PtSbSe(1 1 0) (No. 31), 9.6 Å thick by SCAN+rVV10 → vacuum work function 4.85 eV